According to LDA (SIESTA, on a learned potential's structure, single-ζ, mesh ang: 56, transmission mesh ang: 200), configuration 2 of the copper Σ3(111) CSL boundary has a RA product of 0.051 fΩ m².